Computed values

Formula; Space group; Method; Remark; Total magnetic moment per atom [μB/atom]
Li3AuO3; P42/mnm; r2SCAN+rVV10; -; 0.00
Al2MgSe4; R-3m; r2SCAN+rVV10; -; 0.00
rubidium metatitanate (Rb2TiO3); Cmce; DFT-HSE06; -; 0.00
Cd2SeS; P3m1; DFT-HSE06; -; 0.00
Rb2SiAs2; Ibam; DFT-HSE06; -; 0.00
Mn6HfGe6; P6/mmm; DFT-r2SCAN; -; 0.00
copper chromate (CuCrO4); Cmcm; r2SCAN+U; -; 0.00
InCa2Ge2; P4/mbm; DFT-PBEsol; -; 0.00
As2OS2; P-1; r2SCAN+rVV10; -; 0.00
TiCr2; Fd-3m; DFT-r2SCAN; -; 0.00
SnMg7; P-6m2; DFT-r2SCAN; -; 0.00
Bi2AuZr6; P-62m; DFT-r2SCAN; -; 0.00
BaPb; Cmcm; DFT-r2SCAN; -; 0.00
Nb4Ti3Ba8O24; P3m1; r2SCANh; -; 0.00
Al3Mg9Na; C2/m; DFT-r2SCAN; -; 0.00
nickel metavanadate (NiV2O6); P42/mnm; r2SCAN+U; -; 0.00
ScY3O6; R-3; r2SCAN+rVV10; -; 0.00
InY5Te4; I4/m; r2SCAN+rVV10; -; 0.00
zirconium nitride fluoride (ZrNF); P21/c; DFT-r2SCAN; -; 0.00
MoMgYLiO6; P21; DFT-r2SCAN; -; 0.00
Ga2Co3Ta; P-3m1; r2SCAN+rVV10; -; 0.34
CdSn2Sb2; R-3m; r2SCAN+rVV10; -; 0.00
V4YGd3O16; C222; r2SCAN+U; the magnetic order is undecided; 0.29
orthorhombic germanium(IV) sulfide; Fdd2; HSE06+D3; -; 0.00
ScHBr2; P63/mmc; HSE06+D3; -; 0.00
CoMn5; Cmmm; DFT-r2SCAN; -; 0.00
r-BS; R-3m; r2SCAN+rVV10; -; 0.00
Ga2GeO5; P21/c; r2SCAN+rVV10; -; 0.00
palladium selenate (PdSeO4); C2/c; DFT-r2SCAN; -; 0.00
wolframite-type indium vanadate; -; DFT-r2SCAN; -; 0.00
CuLiO; I4/mmm; r2SCAN+U; -; 0.00
cubic scandia; Ia-3; DFT-HSE06; -; 0.00